## N substituting for O near the a-HfO<sub>2</sub>/a-InGa<sub>3</sub>Zn<sub>2</sub>O<sub>8</sub> interface, a-InGa<sub>3</sub>Zn<sub>2</sub>O<sub>8</sub> side, 0.6 Å from interface 1, local coordination 1 Ga + 1 Hf + 1 Zn
DFT (r2SCAN) results
remark: one site in one model; shallow levels aren't counted; includes a wider rearrangement of the stack; a more oxidized form may be more stable
stable charge with the Fermi level at the VBM of amorphous InGa3Zn2O8: 5 e
stable charge with the Fermi level at the CBM of amorphous InGa3Zn2O8: 2 e

## N-decorated O vacancy near the interface of amorphous Al<sub>2</sub>O<sub>3</sub> on amorphous InGa<sub>3</sub>Zn<sub>2</sub>O<sub>8</sub>, within non-crystalline InGa<sub>3</sub>Zn<sub>2</sub>O<sub>8</sub>, 4.9 Å from interface no. 1
HISS results
remark: one site in one model; shallow levels aren't counted; the defect moves or rebonds away from this site; a nearby site is lower; a lower state of another sort isn't counted; includes a wider rearrangement of the stack; a more oxidized form may be more stable; its depth differs with its charge
stable charge with the Fermi level at the VBM of amorphous InGa3Zn2O8: 5 e